DFT results

Ni3Si4 (Pnma), (201) surface, no spin / r2SCAN / WF 4.76 eV
orthorhombic InS4Ta2(010) slab (Imm2, No. 44) / r2SCAN+rVV10 / WF 4.33 eV
orthorhombic AgCu9(110) slab (Pmmm, No. 47) / r2SCAN / WF 4.76 eV
cubic Fe3Pd(311) slab (Fm-3m, No. 225) / r2SCAN / WF 4.06 eV
trigonal niobium hemicarbide(01-12) slab (P-3m1, No. 164) / r2SCAN+rVV10 / WF 3.72 eV
Y5Ga3 (P63/mcm), (10-12) surface / r2SCAN / WF 3.44 eV
hexagonal Co3GeNb2(10-12) slab (P6_3/mmc, No. 194) / r2SCAN / WF 3.89 eV
triclinic B2Pd13(012) slab (P-1, No. 2) / RPBE / WF 4.68 eV